## Ag8Al3 (100) (space group C2/m, No. 12), slab thickness = 8.8 Å
MS1 results
surface energy per unit area: 1.19 J/m²

## InGa4P2As3 (100) (space group I-4m2, No. 119), slab thickness = 8.0 Å
r2SCAN meta-GGA results
surface energy per unit area: 0.74 J/m²

## V11Ru (space group Immm), (001) surface, 18.7 Å film
DFT (PBEsol) results
surface energy per unit area: 2.90 J/m²

## LaPdGaAl (space group R3m), (11-20) surface, 6.4 Å film
r2SCAN meta-GGA results
surface energy per unit area: 1.27 J/m²

## Rh2NiSn (110) (space group Fm-3m, No. 225), slab thickness = 8.6 Å
DFT (PBEsol) results
surface energy per unit area: 1.74 J/m²

## HfPd2Cu (100) (space group I4/mmm, No. 139), slab thickness = 3.9 Å
r2SCAN meta-GGA results
surface energy per unit area: 2.07 J/m²

## Sc4Au3Sn (10-10) (space group R-3m, No. 166), slab thickness = 6.9 Å
DFT (PBEsol) results
surface energy per unit area: 1.30 J/m²

## ScAgF4 (010) (space group P21/c, No. 14), slab thickness = 10.3 Å
MS-PBEl results
remark: doubtful: it includes the strain energy of another functional's geometry
surface energy per unit area: 0.39 J/m²

## InAuCuBi (space group P3m1), (11-20) surface, 4.3 Å film
r2SCAN meta-GGA results
surface energy per unit area: 0.67 J/m²

## TaRh2 (001) (space group Cmcm, No. 63), slab thickness = 7.8 Å
r2SCAN meta-GGA results
surface energy per unit area: 2.70 J/m²

## CoPt4 (110) (space group I4/m, No. 87), slab thickness = 8.6 Å
MEAM (force field) results
surface energy per unit area: 2.62 J/m²

## Ba2AuN (11-20) (space group R3m, No. 160), slab thickness = 6.0 Å
r2SCAN+D4 results
surface energy per unit area: 0.58 J/m²